Computed values

| Crystal | Space group | System | Theory | Result |
|---|---|---|---|---|
| ordered Sc0.5Al0.5N | C2/m, #12 | +2% uniaxial strain along [100] | HSE06 | theoretical VBM–CBM gap 1.8 eV |
| MgZn2CdTe4 | Pm, #6 | - | PET-MAD-S 1.6 (machine-learned potential) | mean atomic volume 31 Å^3/atom |
| Sr2RhAg | P4/mmm, #123 | - | MS2 | mean atomic volume 26 Å^3/atom |
| InAl3N2As2 | P3m1, #156 | - | LDA | heat of formation -0.5 eV/atom |